First-principles data

Calculations on LaRh2Ge (Cmcm) with r2SCAN meta-GGA yield a La 5d PDOS at EF (states/eV/La atom) of 0.37, a La 4f PDOS at EF (states/eV/La atom) of 0.052, a Rh 4d PDOS at EF (states/eV/Rh atom) of 0.39, a Ge 4s PDOS at EF (states/eV/Ge atom) of 0.062 and a Ge 4p PDOS at EF (states/eV/Ge atom) of 0.23.
Calculations on NbReSi (P-62m) with r2SCAN meta-GGA yield a Nb 4d PDOS at EF (states/eV/Nb atom) of 1.13, a Re 5d PDOS at EF (states/eV/Re atom) of 0.79 and a Si 3p PDOS at EF (states/eV/Si atom) of 0.072.
Calculations on Ag3MnCl2F6 (C2/m) with r2SCAN+U yield an Ag 4d PDOS at EF (states/eV/Ag atom) of 0.64, a Mn 3d PDOS at EF (states/eV/Mn atom) of 0.040, a Cl 3p PDOS at EF (states/eV/Cl atom) of 0.66 and a F 2p PDOS at EF (states/eV/F atom) of 0.053.
Calculations on TaNi7Pt4 (P-1) with r2SCAN meta-GGA yield a Ta 5d PDOS at EF (states/eV/Ta atom) of 0.42, a Ni 3d PDOS at EF (states/eV/Ni atom) of 0.98 and a Pt 5d PDOS at EF (states/eV/Pt atom) of 0.46.
With r2SCAN meta-GGA, we obtain for Ti3Nb3Ir2 (R32) a Ti 3d PDOS at EF (states/eV/Ti atom) of 0.62, a Nb 4d PDOS at EF (states/eV/Nb atom) of 0.55 and an Ir 5d PDOS at EF (states/eV/Ir atom) of 0.30.
Calculations on La6Sb2As3Se (C2/m) with r2SCAN+rVV10 yield a La 5d PDOS at EF (states/eV/La atom) of 0.33, a La 4f PDOS at EF (states/eV/La atom) of 0.042, a Sb 5s PDOS at EF (states/eV/Sb atom) of 0.001, a Sb 5p PDOS at EF (states/eV/Sb atom) of 0.073, an As 4s PDOS at EF (states/eV/As atom) of 0.001 and an As 4p PDOS at EF (states/eV/As atom) of 0.050.
Calculations on LaSc2MgPt2 (P-3m1) with r2SCAN meta-GGA yield a La 5d PDOS at EF (states/eV/La atom) of 1.28, a La 4f PDOS at EF (states/eV/La atom) of 0.090, a Sc 3d PDOS at EF (states/eV/Sc atom) of 0.86 and a Pt 5d PDOS at EF (states/eV/Pt atom) of 0.12.
Calculations on V4MnRu3 (P4/mmm) with r2SCAN meta-GGA yield a V 3d PDOS at EF (states/eV/V atom) of 1.08, a Mn 3d PDOS at EF (states/eV/Mn atom) of 0.47 and a Ru 4d PDOS at EF (states/eV/Ru atom) of 0.58.
Calculations on LaNiZn11 (C2/m) with r2SCAN meta-GGA yield a La 5d PDOS at EF (states/eV/La atom) of 0.94, a La 4f PDOS at EF (states/eV/La atom) of 0.086, a Ni 3d PDOS at EF (states/eV/Ni atom) of 0.76 and a Zn 3d PDOS at EF (states/eV/Zn atom) of 0.008.
With r2SCAN meta-GGA, we obtain for LaMgAuAl2 (Imm2) a La 5d PDOS at EF (states/eV/La atom) of 1.06, a La 4f PDOS at EF (states/eV/La atom) of 0.087, an Au 5d PDOS at EF (states/eV/Au atom) of 0.083 and an Al 3p PDOS at EF (states/eV/Al atom) of 0.37.
With r2SCAN meta-GGA, we obtain for Sc4Rh5In (P4/mmm) a Sc 3d PDOS at EF (states/eV/Sc atom) of 0.17, a Rh 4d PDOS at EF (states/eV/Rh atom) of 0.18, an In 5s PDOS at EF (states/eV/In atom) of 0.008 and an In 5p PDOS at EF (states/eV/In atom) of 0.19.
Calculations on La4O (Pm-3m) with r2SCAN+rVV10 yield a La 5d PDOS at EF (states/eV/La atom) of 1.09, a La 4f PDOS at EF (states/eV/La atom) of 0.13 and an O 2p PDOS at EF (states/eV/O atom) of 0.054.
With r2SCAN+U, we obtain for charge-disproportionated calcium ferrate(IV) a Ca 3d PDOS at EF (states/eV/Ca atom) of 0.002, a Fe 3d PDOS at EF (states/eV/Fe atom) of 0.062 and an O 2p PDOS at EF (states/eV/O atom) of 0.072.
Calculations on Cu7Zn4Al (P-1) with r2SCAN meta-GGA yield a Cu 3d PDOS at EF (states/eV/Cu atom) of 0.079, a Zn 3d PDOS at EF (states/eV/Zn atom) of 0.008 and an Al 3p PDOS at EF (states/eV/Al atom) of 0.39.
Calculations on LaAu4In (F-43m) with r2SCAN meta-GGA yield a La 5d PDOS at EF (states/eV/La atom) of 0.22, a La 4f PDOS at EF (states/eV/La atom) of 0.034, an Au 5d PDOS at EF (states/eV/Au atom) of 0.030, an In 5s PDOS at EF (states/eV/In atom) of 0.058 and an In 5p PDOS at EF (states/eV/In atom) of 0.25.
Calculations on Ag6Zn6Sn (Immm) with r2SCAN meta-GGA yield an Ag 4d PDOS at EF (states/eV/Ag atom) of 0.034, a Zn 3d PDOS at EF (states/eV/Zn atom) of 0.005, a Sn 5s PDOS at EF (states/eV/Sn atom) of 0.088 and a Sn 5p PDOS at EF (states/eV/Sn atom) of 0.40.
With r2SCAN meta-GGA, we obtain for Sc6CuAs2 (P-62m) a Sc 3d PDOS at EF (states/eV/Sc atom) of 0.69, a Cu 3d PDOS at EF (states/eV/Cu atom) of 0.097, an As 4s PDOS at EF (states/eV/As atom) of 0.007 and an As 4p PDOS at EF (states/eV/As atom) of 0.052.
Calculations on BaCo2Sn8 (Cccm) with r2SCAN meta-GGA yield a Ba 5d PDOS at EF (states/eV/Ba atom) of 0.33, a Co 3d PDOS at EF (states/eV/Co atom) of 0.72, a Sn 5s PDOS at EF (states/eV/Sn atom) of 0.064 and a Sn 5p PDOS at EF (states/eV/Sn atom) of 0.29.
Calculations on KAmPo2 (R-3m) with r2SCAN+rVV10 yield an Am 6d PDOS at EF (states/eV/Am atom) of 0.12, an Am 5f PDOS at EF (states/eV/Am atom) of 1.91 and a Po 6p PDOS at EF (states/eV/Po atom) of 0.58.
Calculations on Cr3MnAs4 (P2/m) with r2SCAN meta-GGA yield a Cr 3d PDOS at EF (states/eV/Cr atom) of 0.26, a Mn 3d PDOS at EF (states/eV/Mn atom) of 0.18, an As 4s PDOS at EF (states/eV/As atom) of 0.024 and an As 4p PDOS at EF (states/eV/As atom) of 0.20.
Calculations on Ti3Mn2Al3 (Immm) with r2SCAN meta-GGA yield a Ti 3d PDOS at EF (states/eV/Ti atom) of 0.90, a Mn 3d PDOS at EF (states/eV/Mn atom) of 0.58 and an Al 3p PDOS at EF (states/eV/Al atom) of 0.21.
With r2SCAN meta-GGA, we obtain for SrPdAuGa2 (P4/nmm) a Sr 4d PDOS at EF (states/eV/Sr atom) of 0.37, a Pd 4d PDOS at EF (states/eV/Pd atom) of 0.22, an Au 5d PDOS at EF (states/eV/Au atom) of 0.091, a Ga 4s PDOS at EF (states/eV/Ga atom) of 0.053 and a Ga 4p PDOS at EF (states/eV/Ga atom) of 0.48.
Calculations on CaYPd2P2 (P-3m1) with r2SCAN meta-GGA yield a Ca 3d PDOS at EF (states/eV/Ca atom) of 0.094, an Y 4d PDOS at EF (states/eV/Y atom) of 0.20, a Pd 4d PDOS at EF (states/eV/Pd atom) of 0.17 and a P 3p PDOS at EF (states/eV/P atom) of 0.23.
With r2SCAN meta-GGA, we obtain for YZr5Al3 (P63/mcm) an Y 4d PDOS at EF (states/eV/Y atom) of 0.96, a Zr 4d PDOS at EF (states/eV/Zr atom) of 0.96 and an Al 3p PDOS at EF (states/eV/Al atom) of 0.20.
With r2SCAN meta-GGA, we obtain for Zr3NbCu2 (P4/mmm) a Zr 4d PDOS at EF (states/eV/Zr atom) of 1.08, a Nb 4d PDOS at EF (states/eV/Nb atom) of 1.48 and a Cu 3d PDOS at EF (states/eV/Cu atom) of 0.14.
With r2SCAN+U, we obtain for MnGaRuO6 (P42nm) a Mn 3d PDOS at EF (states/eV/Mn atom) of 0.050, a Ga 4s PDOS at EF (states/eV/Ga atom) of 0.002, a Ga 4p PDOS at EF (states/eV/Ga atom) of 0.001, a Ru 4d PDOS at EF (states/eV/Ru atom) of 0.25 and an O 2p PDOS at EF (states/eV/O atom) of 0.066.
Calculations on Y7Zr (Fm-3m) with r2SCAN meta-GGA yield an Y 4d PDOS at EF (states/eV/Y atom) of 1.01 and a Zr 4d PDOS at EF (states/eV/Zr atom) of 1.37.
With r2SCAN meta-GGA, we obtain for BaCaPtSi3 (Fmmm) a Ba 5d PDOS at EF (states/eV/Ba atom) of 0.43, a Ca 3d PDOS at EF (states/eV/Ca atom) of 0.22, a Pt 5d PDOS at EF (states/eV/Pt atom) of 0.25 and a Si 3p PDOS at EF (states/eV/Si atom) of 0.39.
With r2SCAN meta-GGA, we obtain for Ag2MnSe3 (C2/c) an Ag 4d PDOS at EF (states/eV/Ag atom) of 0.16, a Mn 3d PDOS at EF (states/eV/Mn atom) of 0.28 and a Se 4p PDOS at EF (states/eV/Se atom) of 0.52.
With r2SCAN meta-GGA, we obtain for Sr2AuGa3Ge4 (P-4m2) a Sr 4d PDOS at EF (states/eV/Sr atom) of 0.15, an Au 5d PDOS at EF (states/eV/Au atom) of 0.075, a Ga 4s PDOS at EF (states/eV/Ga atom) of 0.061, a Ga 4p PDOS at EF (states/eV/Ga atom) of 0.14, a Ge 4s PDOS at EF (states/eV/Ge atom) of 0.045 and a Ge 4p PDOS at EF (states/eV/Ge atom) of 0.28.
Calculations on Mg2Ag3Zn (Cmmm) with r2SCAN meta-GGA yield an Ag 4d PDOS at EF (states/eV/Ag atom) of 0.024 and a Zn 3d PDOS at EF (states/eV/Zn atom) of 0.004.
Calculations on Y3ZnAl3 (C2/m) with r2SCAN meta-GGA yield an Y 4d PDOS at EF (states/eV/Y atom) of 0.75, a Zn 3d PDOS at EF (states/eV/Zn atom) of 0.013 and an Al 3p PDOS at EF (states/eV/Al atom) of 0.28.